Computed values

Formula & Functional & Remark & n-type Schottky barrier [eV] & p-type Schottky barrier [eV] \\
\hline
V₅Si₃ on an InGaAs₂ (110) substrate & r2SCAN with HSE06 band edges & this method failed its lab check & -0.11 & 0.63 \\
Nb₂AlC (10-10)/NbO₂ (100) interface & r2SCAN+rVV10 with HSE06 band edges & this method failed a lab check: a barrier's change between two metals on one substrate & 0.40 & 1.12 \\
NiSi₂ on a CdZnTe₂ (110) substrate & r2SCAN with HSE06 band edges & this method failed a lab check: a barrier's change between two contacts on one III–V crystal; this method failed a lab check: a barrier's change between two nitrides or other such compounds on Si or Ge & 0.75 & 0.73 \\
Sn on a GaN (0001) substrate & r2SCAN with HSE06 band edges & this method failed its lab check & 0.81 & 2.34 \\